Simulation summary

rev-vdW-DF2 predicts that Br at the Te position (site 2 of 2) in PdTe2 (Pnma) (1 in 16) (remark: doubtful: it includes the strain energy of another functional's geometry) has a substitution energy E_sub of -0.1 eV.

r2SCAN gives Fe substituting for Mn in Cu4MnTe4 (I-42m) (1 in 4) a substitution energy E_sub of 0.8 eV.